Computed values

formula; system; theory; remark; result
bare (001) surface of monoclinic HfO2; "surface O atom (bonded to Hf, and to W of the adsorbate; 1.1 Å above the adsorbate-free surface's top heavy atom) beside intact adsorbed WF6, surface concentration Γ = 0.95 nm⁻²"; HSE06 ΔSCF on r2SCAN+rVV10 geometries; "its lab check passed, but had no case like this; the surface is metastable, as it has a lower form; at best metastable, as a reacted form is lower; a bond of the surface opens; less sure, as electrons probably drifted into a level that the hole pulls down"; "BE(O 1s) relative to E_vac of the surface prior to adsorption (single-line experimental calibration) 538.12 eV; ΔBE(O 1s) vs. the substrate peak 2.08 eV"
fluorinated (001) surface of monoclinic ZrO2 with a bridging F coverage of 7.5 nm⁻²; "surface O atom (bonded to 2 Zr, and to Si of the adsorbate; level with the adsorbate-free surface's top heavy atom) beside reacted SiMe3Cl (split into C3H9Si (on O) and Cl (on Zr)), surface concentration Γ = 0.93 nm⁻²"; r2SCAN ΔSCF on r2SCAN+rVV10 geometries; "its lab check passed, but had no case like this; other products may be lower"; "BE(O 1s) relative to E_vac of the surface prior to adsorption (single-line experimental calibration) 536.78 eV; ΔBE(O 1s) vs. the substrate peak 0.65 eV; initial-state part of BE(O 1s) − BE(substrate O 1s) 0.09 eV; final-state relaxation term in BE(O 1s) − BE(substrate O 1s) 0.56 eV"
pristine β-Si3N4(0001); "O atom (in C5HF6O2; bonded to C, and to Si of the surface; one of 2 alike) of reacted hexafluoroacetylacetone (enol) (split into C5HF6O2 (on N and Si) and H (on N)), surface concentration Γ = 0.67 nm⁻²"; r2SCAN ΔSCF on r2SCAN+rVV10 geometries; "its lab check passed, but had no case like this; the surface is metastable, as it has a lower form; other products may be lower"; BE(O 1s) relative to E_vac of the surface prior to adsorption (single-line experimental calibration) 537.64 eV
chlorinated alpha-Al2O3 (0001) with 5.1 terminal Cl per nm² plus 5.1 bridging OH per nm²; "surface O atom (bonded to 3 Al, and to Si of the adsorbate; 2.7 Å below the adsorbate-free surface's top heavy atom; one of 3 alike) beside the adsorbed product of the step O-H* + SiH3(NiPr2) → O-SiH3* + HNiPr2, surface concentration Γ = 0.73 nm⁻²"; PBEsol ΔSCF on r2SCAN+rVV10 geometries; "its lab check passed, but had no case like this; the product may have lower forms"; "BE(O 1s) relative to E_vac of the surface prior to adsorption (single-line experimental calibration) 538.62 eV; ΔBE(O 1s) vs. the substrate peak 0.58 eV"
fluorinated wurtzite ZnO(10-10) slab, 11.9 F per nm²; "O atom (bonded to H and C, and to Zn of the surface; donating an H bond to F) of intact adsorbed iPrOH, surface concentration Γ = 0.75 nm⁻²"; r2SCAN ΔSCF on r2SCAN+rVV10 geometries; "its lab check passed, but had no case like this; the surface is metastable, as it has a lower form; a bond of the surface opens"; "BE(O 1s) relative to E_vac of the surface prior to adsorption (single-line experimental calibration) 539.74 eV; ΔBE(O 1s) vs. the substrate peak 2.56 eV; initial-state part of BE(O 1s) − BE(substrate O 1s) 0.80 eV; final-state relaxation term in BE(O 1s) − BE(substrate O 1s) 1.76 eV"
(101) surface of α-cristobalite SiO2 with a single-silanol density of 4.9 nm⁻²; "O atom (in C10H24N3O3W; bonded to 2 O) of the adsorbed product of the step O-W(NtBu)2(NMe2)* + O3 → O-W(NtBu)2(NMeCH2-OOOH)* (earlier: W(NtBu)2(NMe2)2 binds at O-H and loses NMe2 as HNMe2), surface concentration Γ = 0.61 nm⁻²"; r2SCAN ΔSCF on r2SCAN+rVV10 geometries; "its lab check passed, but had no case like this; the product may have lower forms; less sure, as electrons probably drifted into a level that the hole pulls down"; "BE(O 1s) relative to E_vac of the surface prior to adsorption (single-line experimental calibration) 540.80 eV; ΔBE(O 1s) vs. the substrate peak 2.82 eV; final-state relaxation term in BE(O 1s) − BE(substrate O 1s) -0.56 eV"
hydroxylated anatase TiO2(001), with 4.7 terminal OH per nm²; "surface O atom (bonded to 2 Ti, and to Zr of the adsorbate; 1.3 Å below the adsorbate-free surface's top heavy atom; one of 2 alike) beside the adsorbed product of the step O-H* + Zr(NMe2)4 → O-Zr(NMe2)3* + HNMe2, coverage 0.78 per nm²"; PBEsol ΔSCF on r2SCAN+rVV10 geometries; "its lab check passed, but had no case like this; the real surface's full reconstruction is left out; the product may have lower forms"; "BE(O 1s) relative to E_vac of the surface prior to adsorption (single-line experimental calibration) 535.53 eV; ΔBE(O 1s) vs. the substrate peak -0.16 eV"
Si(100)-(2×1) with one OH and one H coadsorbed on each dimer in a non-alternating arrangement along the row; "surface O atom (bonded to H and Si, and to Al of the adsorbate; donating an H bond to O; level with the adsorbate-free surface's top heavy atom) beside intact adsorbed AlMeCl2, surface concentration Γ = 0.85 nm⁻²"; PBEsol ΔSCF on r2SCAN+rVV10 geometries; "its lab check passed, but had no case like this; the surface is metastable, as it has a lower form"; BE(O 1s) relative to E_vac of the surface prior to adsorption (single-line experimental calibration) 537.64 eV
pristine tantalum (110) substrate; O atom (bonded to H and C, and to 2 Ta of the surface) of intact adsorbed EtOH, surface concentration Γ = 0.81 nm⁻²; PBEsol ΔSCF on r2SCAN+rVV10 geometries; at best metastable, as a reacted form is lower; BE(O 1s) relative to the Fermi edge with single-line experimental calibration 533.81 eV
pristine MgO (100) facet; "surface O atom (bonded to 5 Mg, and to Si of the adsorbate; 0.2 Å above the adsorbate-free surface's top heavy atom) beside intact adsorbed Si(OEt)4, surface concentration Γ = 0.71 nm⁻²"; HSE06 ΔSCF on r2SCAN+rVV10 geometries; its lab check passed, but had no case like this; "BE(O 1s) relative to E_vac of the surface prior to adsorption (single-line experimental calibration) 535.53 eV; ΔBE(O 1s) vs. the substrate peak 1.84 eV"
Ge(100)-(2×1) with one OH and one H coadsorbed on each dimer in a non-alternating arrangement along the row; "surface O atom (bonded to Ge, and to Zn of the adsorbate; level with the adsorbate-free surface's top heavy atom) beside the adsorbed product of the step O-H* + ZnEt2 → O-ZnEt* + C2H6, surface concentration Γ = 0.78 nm⁻²"; r2SCAN ΔSCF on r2SCAN+rVV10 geometries; "its lab check passed, but had no case like this; the product may have lower forms"; BE(O 1s) relative to E_vac of the surface prior to adsorption (single-line experimental calibration) 534.28 eV
pristine ruthenium (0001) substrate; "O atom (bonded to C, and to Ru of the surface; one of 3 alike) of intact adsorbed Cr(CO)6, surface concentration Γ = 0.99 nm⁻²"; RPBE ΔSCF on r2SCAN+rVV10 geometries; "its lab check passed, but had no case like this; at best metastable, as a reacted form is lower"; BE(O 1s) relative to the Fermi edge with single-line experimental calibration 530.84 eV
hydroxylated hexagonal La2O3(0001), with 10.0 OH per nm²; "O atom (in AlClHO; bonded to H and Al; accepting an H bond from O) of the adsorbed product of the step O-AlMeCl* + H2O → O-AlCl(OH)* + CH4 (earlier: AlMe2Cl monomer binds at O-H and loses Me as CH4), coverage 0.83 per nm²"; r2SCAN ΔSCF on r2SCAN+rVV10 geometries; "its lab check passed, but had no case like this; one of several forms of this termination; the surface is metastable, as it has a lower form; the product may have lower forms; a little less sure, as it converged slowly"; BE(O 1s) relative to E_vac of the surface prior to adsorption (single-line experimental calibration) 535.61 eV
pristine In0.5Ga0.5As (110) facet; O atom (bonded to 2 O) of intact adsorbed O3, surface concentration Γ = 0.69 nm⁻²; r2SCAN ΔSCF on r2SCAN+rVV10 geometries; "its lab check passed, but had no case like this; the alloy is an ordered stand-in; at best metastable, as a reacted form is lower; less sure, as electrons probably drifted into a level that the hole pulls down"; BE(O 1s) relative to E_vac of the surface prior to adsorption (single-line experimental calibration) 538.08 eV
pristine molybdenum (110) substrate; O atom (bonded to C, and to 3 Mo of the surface) of intact adsorbed 2,2,6,6-tetramethyl-3,5-heptanedione (enol), surface concentration Γ = 0.65 nm⁻²; r2SCAN ΔSCF on r2SCAN+rVV10 geometries; its lab check passed, but had no case like this; BE(O 1s) relative to the Fermi edge with single-line experimental calibration 531.53 eV
rutile SnO2(110) bearing terminal and bridging OH at 4.7 and 4.7 nm⁻² respectively; "surface O atom (bonded to H and Sn, and to Ga of the adsorbate; donating an H bond to O; 0.1 Å above the adsorbate-free surface's top heavy atom) beside the adsorbed product of the step O-GaEt2* + H2O → O-GaEt(OH)* + C2H6 (earlier: GaEt3 binds at O-H and loses Et as C2H6), surface concentration Γ = 0.78 nm⁻²"; HSE06 ΔSCF on r2SCAN+rVV10 geometries; "its lab check passed, but had no case like this; the product may have lower forms"; "BE(O 1s) relative to E_vac of the surface prior to adsorption (single-line experimental calibration) 537.47 eV; ΔBE(O 1s) vs. the substrate peak 1.44 eV"
Ta2O5 (amorphous, 4.7 surface OH per nm²); "surface O atom (bonded to 2 Ta, and to Al of the adsorbate; 2.2 Å below the adsorbate-free surface's top heavy atom) beside the adsorbed product of the step O-H* + O-AlMeCl* → (O)2AlCl* + CH4 (earlier: AlMe2Cl monomer binds at O-H and loses Me as CH4), surface concentration Γ = 0.79 nm⁻²"; r2SCAN ΔSCF on r2SCAN+rVV10 geometries; "its lab check passed, but had no case like this; one small patch, and a learned potential made the glass; the surface is metastable, as it has a lower form; the product may have lower forms"; "BE(O 1s) relative to E_vac of the surface prior to adsorption (single-line experimental calibration) 535.20 eV; ΔBE(O 1s) vs. the substrate peak -0.03 eV; initial-state part of BE(O 1s) − BE(substrate O 1s) -0.47 eV; final-state relaxation term in BE(O 1s) − BE(substrate O 1s) 0.44 eV"
bare β-Ga2O3(010); "surface O atom (bonded to Ga, and to Si of the adsorbate; 0.5 Å above the adsorbate-free surface's top heavy atom) beside reacted Si2Cl6 (split into Cl4Si2 (on O) and 2 × Cl (on Ga)), coverage 0.73 per nm²"; r2SCAN ΔSCF on r2SCAN+rVV10 geometries; "its lab check passed, but had no case like this; the surface is metastable, as it has a lower form; other products may be lower"; "BE(O 1s) relative to E_vac of the surface prior to adsorption (single-line experimental calibration) 537.15 eV; ΔBE(O 1s) vs. the substrate peak 0.81 eV; initial-state part of BE(O 1s) − BE(substrate O 1s) 0.63 eV; final-state relaxation term in BE(O 1s) − BE(substrate O 1s) 0.18 eV"